DFT results

| compound | symmetry | case | functional | surface energy [J/m2] |
|---|---|---|---|---|
| Zr6Zn5Ga | Immm, orthorhombic | (0 0 1)-oriented surface, Zr2Zn2 termination above Zr2ZnGa | r2SCAN | 1.80 |
| Sc3RuZn2 | P4/mmm | (101) surface, ending in ScZn over ScRu | r2SCAN | 1.76 |
| In2SnSe | I-42d, tetragonal | (0 0 1)-oriented surface, a half-occupied layer of In termination above SnSe | r2SCAN+rVV10 | 0.59 |
| AgHfO(PO4) | C2/c, monoclinic | (1 1 0)-oriented surface, Ag (out of AgP) termination above O, P (out of AgP) and O | r2SCAN | 0.91 |
| La2RhAl3 | P63/mmc, hexagonal | (10-11)-oriented surface, a half-occupied layer of Rh termination above 2 Al | r2SCAN | 1.23 |
| Li8PbO6 | R-3, rhombohedral | (2-1-13)-oriented surface, Li termination above Li, Li and 2 O | r2SCAN | 0.77 |
| Ba3Bi2(PO4)4 | C2/c, monoclinic | (1 0 0)-oriented surface, Ba termination above O | r2SCAN | 0.53 |
| Sr2Bi | I4/mmm | (001) surface, ending in Sr over Bi | r2SCAN+rVV10 | 0.52 |
| Ca2Pd2Ag | Immm, orthorhombic | (1 0 1)-oriented surface, a half-occupied layer of Ag termination above Ca | r2SCAN | 0.97 |
| CsSCN | Pnma | (001) surface, ending in S over Cs | r2SCAN+rVV10 | 0.22 |
| Sc4AsTe4 | C2/m, monoclinic | (1 0 1)-oriented surface, Sc4AsTe4 termination above Sc4AsTe4 | r2SCAN+rVV10 | 0.60 |
| BaPt(PO4)2 | C2/m, monoclinic | (1 1 -2)-oriented surface, O termination above O and O | r2SCAN | 0.94 |